Calculated properties

DFT (r2SCAN) run on CaBi₂ZrO₆ (R3) finished: wavenumber of the most intense infrared band = 283 cm-1, IR intensity of the most intense mode = 1766 km/mol, sum of infrared (IR) band intensities = 10725 km/mol, highest polar longitudinal optical phonon frequency = 649 cm-1